Q: What does r2SCAN shifted to the HSE06 gap give for Zr₃Cd₃AgF₂₀ (P6₃/m, no. 176)?
A: The static refractive index n(0) is 1.63, the ε_inf is 2.66, the 589 nm refractive index is 1.76, the double refraction at long wavelengths is 0.327, the Δn at 589 nm is 0.612 and the direct-transition absorption onset at α = 1 × 10⁴ cm⁻¹ is 2.85 eV.

Task: estimate the r2SCAN shifted to the HSE06 gap result for KNa2IrO4 (I-4).
Answer: static refractive index n(0) 2.10, ε_inf 4.43, 589 nm refractive index 2.14, double refraction at long wavelengths 0.611, Δn at 589 nm 0.715 and direct-transition absorption onset at α = 1 × 10⁴ cm⁻¹ 1.49 eV